Simulation summary

crystal; functional; remark; result
the gas-phase ligand exchange MoO2Br2 + SiH2Cl2 → MoH(O)2Br + SiHBrCl2; PW6B95-D3(BJ)//ωB97X-D3(BJ); not checked against measurements; reaction enthalpy ΔHr (298 K) 49.7 kJ mol⁻¹
formation of CoH(NH2)Cl2 from CoCl2 and NH3 by gas-phase oxidative addition; ωB97M-V//ωB97X-D3(BJ); "this method missed its lab check on transition metals' reaction enthalpies; a species has a lower, rearranged form; a species is a high-lying doublet, not what would really form"; "reaction enthalpy ΔHr (298 K) 238.2 kJ mol⁻¹; Gibbs free energy change for the reaction at 100 °C and 1 bar 286.0 kJ mol⁻¹; Gibbs free energy change for the reaction at 200 °C and 1 bar 298.1 kJ mol⁻¹; Gibbs free energy change for the reaction at 300 °C and 1 bar 309.8 kJ mol⁻¹; Gibbs free energy change for the reaction at 400 °C and 1 bar 321.1 kJ mol⁻¹"
formation of MoH2Cl4 from MoCl4 and H2 by gas-phase oxidative addition; CCSD(T)//ωB97X-D3(BJ); the same calculation in ωB97M-V missed its lab check on transition metals' reaction enthalpies; reaction enthalpy ΔHr (298 K) 133.8 kJ mol⁻¹
the gas-phase reaction Rh(CH2CHCH2)3 → RhH(CH2CHCH2)2 + CH2CCH2; ωB97M(2)//PBE0-D3(BJ); not checked against measurements; heat of reaction, ΔH, at 298 K 208.2 kJ mol⁻¹